DFT results

crystal	system	method	remark	result
the gas-phase insertion NiCl2 + SiHCl → Ni(SiHCl2)Cl	-	ωB97X-D3(BJ)	spin-contaminated	transition-state entropy at 298 K and 1 bar (relative to the separated reactants, singlet path) -159.5 J/(mol K); zero-point contribution to the transition-state enthalpy (relative to the separated reactants, singlet path) 6.9 kJ/mol
gas-phase ligand-exchange reaction WBr₅ + Al(CH₃)₃ → W(CH₃)Br₄ + Al(CH₃)₂Br	-	ωB97X-D3(BJ) (ωB97X-V for some structures)	-	transition-state entropy at 298 K and 1 bar (relative to the separated reactants, doublet path) -185.6 J/(mol K); zero-point contribution to the transition-state enthalpy (relative to the separated reactants, doublet path) 2.8 kJ/mol
gas-phase oxidative addition MoHCp(CO)2 + H2 → MoH3Cp(CO)2	-	ωB97X-D3(BJ)	-	transition-state entropy at 298 K and 1 bar (relative to the separated reactants, singlet path, step 2 of 2) -127.5 J/(mol K); zero-point contribution to the transition-state enthalpy (relative to the separated reactants, singlet path, step 2 of 2) 11.7 kJ/mol
the gas-phase oxidative addition Ru(CH2CHCH2)2 + N2H4 → Ru(CH2CHCH2)2(NH2)2	-	ωB97X-D3(BJ)	spin-contaminated	transition-state entropy at 298 K and 1 bar (relative to the separated reactants, singlet path, step 2 of 2) -180.4 J/(mol K); zero-point contribution to the transition-state enthalpy (relative to the separated reactants, singlet path, step 2 of 2) 0.9 kJ/mol
the gas-phase reaction Mo(N(CH3)2)4 + Si(NH2)4 → Mo(N(CH3)2)3(NH2) + Si(NH2)3(N(CH3)2)	second reactant: a molecular model of an amino group; surface modeled: silicon nitride	ωB97X-D3(BJ)	-	transition-state entropy at 298 K and 1 bar (relative to the separated reactants, singlet path, step 1 of 2) -198.6 J/(mol K); zero-point contribution to the transition-state enthalpy (relative to the separated reactants, singlet path, step 1 of 2) 9.3 kJ/mol
the gas-phase reaction MoH2Cp2 + Si(NH2)(OSiH3)3 → MoH2(NH2)Cp + Si(OSiH3)3(cyclo[CHCHCHCHCH])	second reactant: a molecular model of an amino group on oxide; surface modeled: silicon oxynitride	ωB97X-D3(BJ)	another of the model's groups binds in the highest saddle, which may lie too low	transition-state entropy at 298 K and 1 bar (relative to the separated reactants, singlet path) -245.4 J/(mol K); zero-point contribution to the transition-state enthalpy (relative to the separated reactants, singlet path) 10.2 kJ/mol
gas-phase ligand exchange Ni(Me-amd)2 + AlH3 → NiH(Me-amd) + AlH2(Me-amd)	Me-amd: N,N'-dimethylacetamidinate	ωB97X-D3(BJ)	-	transition-state entropy at 298 K and 1 bar (relative to the separated reactants, triplet path, step 2 of 2) -147.2 J/(mol K); zero-point contribution to the transition-state enthalpy (relative to the separated reactants, triplet path, step 2 of 2) 12.1 kJ/mol
the gas-phase ligand exchange Co(CH2CHCH2)(CO)3 + Al(C2H5)3 → Co(C2H5)(CO)3 + Al(CH2CHCH2)(C2H5)2	-	ωB97X-D3(BJ)	-	transition-state entropy at 298 K and 1 bar (relative to the separated reactants, singlet path, step 2 of 2) -214.4 J/(mol K); zero-point contribution to the transition-state enthalpy (relative to the separated reactants, singlet path, step 2 of 2) 6.7 kJ/mol